First-principles data

Formula; System; Functional; E_HOMO − E_vac of the slab after the reaction step with any gaseous product removed [eV]; Position of the reacted slab's lowest empty electronic state relative to E_vac after release of any product gas [eV]; Δμz per cell (z outward, surface after the step minus surface before, any gaseous product removed) [e Å]
hydroxylated α-cristobalite SiO2(101) (single silanols, 4.9 OH/nm²); "reaction Ta-O-H* + AlMe3 → Ta-O-AlMe2* + CH4 (next cycle's ligand exchange; following O-H* + TaCl5 → O-TaCl4* + HCl and then O-TaCl4* + H2O → O-TaCl3(OH)* + HCl and then O-TaCl3(OH)* + H2O → O-TaCl2(OH)2* + HCl and then O-TaCl2(OH)2* + H2O → O-TaCl(OH)3* + HCl and then O-TaCl(OH)3* + H2O → O-Ta(OH)4* + HCl; the grafted Ta is bonded to one O and one OH of the surface), simulation cell of area 1.63 nm²"; r2SCAN+rVV10; -6.24; -2.28; -0.25